DFT results

Calculations on Nb7Ti2 (C2/m, #12) (under an applied pressure of 2 GPa) with r2SCAN yield a unit-cell edge length a of 13.52 angstrom, a length of lattice vector b of 4.632 angstrom, a c of 5.434 angstrom, a mass per unit volume of 7.826 g/cc, a mean nearest-neighbor separation of 2.782 angstrom and an average distance from the Ti site to its 8 nearest neighbors of 2.860 angstrom.
Calculations on Ge2SiN4 (Fd-3m) with PBEsol yield a unit-cell edge length a of 8.073 angstrom, a mass per unit volume of 5.792 g/cc, a mean nearest-neighbor separation of 1.853 angstrom, a shortest N nearest-neighbour distance of 1.799 angstrom and a longest N bond length in the first coordination shell of 1.989 angstrom.
With r2SCAN+D3(BJ), we obtain for AsB3In2N4 (Imm2, #44) ((001) in-plane biaxial strain of +4.5%) a unit-cell edge length a of 2.818 angstrom, a length of lattice vector b of 3.062 angstrom, a c of 28.28 angstrom, a mass per unit volume of 5.347 g/cc, a mean nearest-neighbor separation of 1.784 angstrom and a shortest In nearest-neighbour distance of 2.080 angstrom.
With PBE, we obtain for Bi3MnSc5 (P6_3/mcm, #193) a unit-cell edge length a of 8.872 angstrom and a c of 6.038 angstrom.